- N_O in low-density a-InGaZnO4 (4.75 g/cm³), O site originally coordinated by two Ga (1.84, 2.02 Å), one In (2.25 Å) and one Zn (2.35 Å): HSE06 hybrid DFT (remark: a learned potential made the glass; not checked against measurements, and a related check on crystals missed; a single hole may be bound too weakly; one site in one model) effective U parameter (correlation energy) -0.12 eV
- H interstitial near the interface of fully strained Al0.25Ga0.75N on GaN(0001), 0.1 Å into the Al0.25Ga0.75N from interface 2, the N face, (000-1), of GaN against Al0.25Ga0.75N, bonded to 1 Ga + 1 N at charge +1, bonded to 1 Al + 2 Ga at charge -1: HSE06 hybrid DFT (remark: one site in one model; this method missed its lab check) U_eff (q = 0) -1.74 eV
- an N vacancy near the interface of Si3N4 on the polar faces of GaN, 4.0 Å into the amorphous Si3N4 from interface 2, the N face, (000-1), of GaN against Si3N4, at a site bonded to 3 Si: HSE06 hybrid DFT (remark: one site in one model; the defect moves or rebonds away from this site; this method missed its lab check) U_eff (q = 0) -1.08 eV
- interstitial C near the interface of SiO2 with the polar 4H-SiC faces, (0001) and (000-1), 2.4 Å into the 4H-SiC from interface 2, the C face, (000-1), of 4H-SiC against SiO2, bonded to 2 C at charge +2, bonded to 2 C + 2 Si at charge -2: r2SCAN meta-GGA (remark: one site in one model; the same calculation in HSE06 missed its lab check) U_eff (q = +1) 0.30 eV, U_eff (q = 0) 1.32 eV, U_eff (q = -1) 0.50 eV
- interstitial O in amorphous Ga-Zn oxide (Ga:Zn = 1:5), at a site where it rests at charge 0 as a peroxide ion, with O bonded to Zn at 2.03 Å, Zn at 2.04 Å, Zn at 2.06 Å, and O bonded to Zn at 1.93 Å, Zn at 2.10 Å: HISS (remark: a learned potential made the glass; not checked against measurements, and a related check on crystals missed; a single hole may be bound too weakly; one site in one model) effective U parameter (correlation energy) -0.71 eV
- O at an interstitial site in amorphous In-Ga-Zn oxide (In:Ga:Zn = 2:1:3 at. ratio), peroxide dumbbell when relaxed at charge 0, O–In 2.09/2.19 Å at one end, O–In 2.20 Å and O–Zn 2.24 Å at the other: HISS (remark: a learned potential made the glass; not checked against measurements, and a related check on crystals missed; a single hole may be bound too weakly; one site in one model) effective U parameter (correlation energy) -0.13 eV
- Ge dangling bond with mixed back-bonding (two Si, one Ge) near SiO2-covered relaxed Si0.5Ge0.5(001), at a depth of 1.4 Å in the Si0.5Ge0.5 from interface 1: TASK (remark: one site in one model; the same calculation in HSE06 failed its lab check on Si and SiC) U_eff (q = 0) 0.75 eV
- O vacancy in the vicinity of the a-InGa3Zn2O8/a-HfO2 interface, a-InGa3Zn2O8 side, 6.3 Å from interface 2, local coordination 3 Ga + 1 Zn: HISS (remark: one site in one model; a nearby site is lower; a lower state of another sort isn't counted; a lower structure may be missing; the same calculation in HSE06 missed its lab check) U_eff (q = +1) -1.10 eV
- N-doped amorphous In-Ga-O (one N_O, In:Ga = 1:1), 3-fold O site, pre-defect distances 1.84/1.86 Å to Ga and 2.08 Å to In: HSE06 (relaxed in HSE06) (remark: a learned potential made the glass; not checked against measurements, and a related check on crystals missed; one site in one model) effective U parameter (correlation energy) -0.06 eV
- interstitial H atom near the interface of a SiO2 layer on Si(110), interface 1, 0.2 Å deep in Si, 1 bonded Si neighbours when charged +1, 1 when charged -1: TASK (remark: one site in one model; its depth differs with its charge; the same calculation in HSE06 missed its lab check) U_eff (q = 0) -0.95 eV
- single N-for-O substitution in an amorphous oxide with cation composition In:Ga:Zn = 1:3:2, 3-fold O site, pre-defect distances 1.82/1.88 Å to Ga and 1.94 Å to Zn: HISS (remark: a learned potential made the glass; not checked against measurements, and a related check on crystals missed; a single hole may be bound too weakly; one site in one model) effective U parameter (correlation energy) 0.79 eV
- single N-for-O substitution in an amorphous oxide with cation composition In:Ga:Zn = 4:2:3, in place of an O atom that was bonded to two Ga (1.89, 1.92 Å) and two In (2.29, 2.30 Å): r2SCAN meta-GGA (remark: a learned potential made the glass; not checked against measurements, and a related check on crystals missed; a single hole may be bound too weakly; one site in one model) effective U parameter (correlation energy) -0.12 eV
- Ge vacancy near the pseudomorphic Si0.75Ge0.25/Si(001) interface, 7.6 Å from interface 1 on the Si0.75Ge0.25 side, at a site with 2 Ge and 2 Si nearest neighbours: HSE06 hybrid DFT (remark: one site in one model; a nearby site is lower; a lower state of another sort isn't counted; this method missed its lab check) U_eff (q = -1) 0.11 eV
- self-trapped-hole peroxide center with net charge +2 in amorphous In-Ga mixed oxide ([In]:[Ga] = 1:2), on atoms within a few Å of an O site at the VBM, initial O–Ga bond lengths 1.85, 1.89 and 1.92 Å: HSE06 hybrid DFT (remark: a learned potential made the glass; not checked against measurements, and a related check on crystals missed; a single hole may be bound too weakly; one site in one model) effective U parameter (correlation energy) -0.87 eV
- single N-for-O substitution in an amorphous oxide with cation composition In:Ga:Zn = 10:1:1, O site with initial bond lengths O–In = 2.08, 2.11, 2.52 Å and O–Zn = 2.09 Å: DD-PBE0 (remark: a learned potential made the glass; not checked against measurements, and a related check on crystals missed; a single hole may be bound too weakly; one site in one model; may include the glass's own relaxation) effective U parameter (correlation energy) -0.54 eV
- a Si vacancy near the interface of HfO2/SiO2 on Si0.75Ge0.25(001) strained to Si, 7.3 Å into the Si0.75Ge0.25 from interface 1, the upper (001) face of Si0.75Ge0.25 against SiO2, at a site bonded to 2 Ge + 2 Si: HISS (remark: one site in one model; a nearby site is lower; a lower state of another sort isn't counted; not converged with the cell's size; the same calculation in HSE06 missed its lab check) U_eff (q = +1) 0.34 eV, U_eff (q = 0) 0.63 eV